| crystal | symmetry | case | theory | remark | result |
|---|---|---|---|---|---|
| Sn2PtS3Se3 | P3m1 | Ga on the Sn site (Ga_Sn) (site 1 of 2), x_Ga = 12.5% | r2SCAN+D3(BJ) | - | lattice constant a 3.703 Å; lattice constant c 16.84 Å; mean distance from the doped site to its 6 nearest neighbours 2.548 Å; change in volume per atom -3.443 % |
| lithium thiogallate (LiGaS2) | I-42d | - | HSEsol | - | electron effective mass 0.36 electron masses |
| Ba2Y2O5 | C2/m | - | HSE06 | - | calculated smallest direct gap 4.560 eV |
| PbCd5S2Se4 | Cm | neutral missing Se atom (v_Se) (site 2 of 4), relative to the pure elements, supercell of 36 atoms | SevenNet-0+D3(BJ) (machine-learned potential) | - | formation energy 2.83 eV |
| MgZrSb | I4/mmm | - | r2SCAN | - | formation energy -0.59 eV per atom |
| Ru5Rh | R32 | (10-10) surface, t_film = 4.0 Å | HISS | - | calculated band gap 0.00 eV |
| Pt5Al3 | Pbam | Au on the Pt site (Au_Pt) (next to 5 Al and 7 Pt), 1 out of 20 | PBEsol | - | substitution energy 1.02 eV |
| Ti3Ta2NbRu6 | I4/mmm | - | r2SCAN-L | - | density of states within about 0.4 eV of the Fermi level 1.113 states/eV per atom |
| RhSnTe | P2_1/c | (100) surface, t_film = 11.8 Å | HISS+SOC | - | electron affinity 4.82 eV |
| MnFe3Ni | I4mm | - | PBEsol | without LO-TO splitting | highest zone-center phonon 284 cm⁻¹ |
| Sn8Si7C | P1 | neutral missing Sn atom (v_Sn) (site 2 of 8), relative to the pure elements, supercell of 32 atoms | PET-OMat-S (machine-learned potential) | - | formation energy 1.12 eV |
| SrScAs | P4/nmm | (100) surface, t_film = 19.1 Å | PBEsol | - | density of states within about 0.2 eV of the Fermi level 0.860 states/eV per atom |